Computed values

* rhombohedral CdHg₂Zn₂Te₅ (No. 160): DFT (PBEsol) (remark: without LO-TO splitting) top zone-centre optical mode 182 1/cm
* Li2SrCaBi2 (P-3m1): hybrid DFT (HSE06) ρ_calc 5.607 g/cm3, average nearest-neighbour interatomic distance 3.005 angstrom, a-axis lattice constant 4.851 angstrom, unit-cell parameter c 8.133 angstrom, mean distance d_avg of the 3 nearest atoms from the Bi site 2.818 angstrom